Simulation summary

crystal	theory	minimum adsorbate–surface C–Al distance [Å]	maximum C-C bond length within the adsorbate [Å]	d(C–H) in the adsorbate [Å]
adsorbed CCHCHC on Al-terminated θ-CuAl2(001)	rev-vdW-DF2	2.00	1.47	1.10